Simulation summary

With r2SCAN meta-GGA, we obtain for La2Ga3Al (Fmmm) an interband imaginary permittivity ε″ at 3 eV of 14 and an interband imaginary permittivity ε″ at 5 eV of 9.0.
With r2SCAN meta-GGA, we obtain for TiTaNi3 (C2/m) an average volume per atom of 13 Å³/atom.